First-principles data

1. K2B2Se7 (C2/c), (3 1 -3) surface: r²SCAN γ_surf 0.2 J m-2